Simulation summary

* [ScF(OH)(H2O)4]⁺ dissolved in water, singlet state, octahedral geometry: B3LYP-D4/C-PCM with 12 explicit outer waters mean bond length from Sc to F 1.963 Å, mean bond length from Sc to hydroxide 1.988 Å, mean bond length from Sc to water 2.197 Å, number of hydrogen bonds donated to the outer waters 9, number of hydrogen bonds accepted from the outer waters 3